compound, space group, functional, computed band gap [eV]
HfGeO4, Pmn2_1, HSE06, 3.96
In3AlNP3, Cm, r2SCAN, 0.00